Simulation summary

Compound, Space group, System, Theory, Remark, Result
beta-HgS, -, "Ta_Hg, site fraction 1/16", r²SCAN, "doubtful: the moment doesn't fit the electron count, so bands are partly filled on this k-mesh", net spin magnetization integrated over the cell 1.964 μ_B; maximum atom-resolved spin moment 0.954 μ_B
Ti6Ni2N, C2/m, "(100) surface, 20.1 Å film", HSE, doubtful: it includes the strain energy of another functional's geometry, surface energy γ 2.48 J/m^2
CsGaSe₂, C2, "neutral Vac_Cs, 32-atom cell, chemical potentials of the pure elements", AM05, doubtful: it includes the strain energy of another functional's geometry, energy of formation 3.68 eV
LaTl₅S₄(100), C2/m, 16.6-Å-thick slab, GGA-PBEsol, -, surface energy γ 0.10 J/m^2